Compound  Symmetry  Functional  ΔEf [eV per atom]
rhombohedral Hf3KN4  R3m  DFT-r2SCAN  -1.57
orthorhombic N16Re3Sc6Ta5  Amm2  DFT-PBEsol  -1.46
tetragonal Li2PbS4Zn  I-4  r2SCAN+rVV10  -0.90
Ca9Ru2O9  I4/mmm  DFT-r2SCAN  -2.73
tetragonal KLa2NaO8V2  P4/nmm  DFT-r2SCAN  -2.96
cubic Ho5In2Ir2Tm3  F-43m  DFT-r2SCAN  -0.70
rhombohedral SeTa  R-3m  r2SCAN+rVV10  -0.69
tetragonal Be2Ir2Mg  P4/mbm  DFT-r2SCAN  -0.58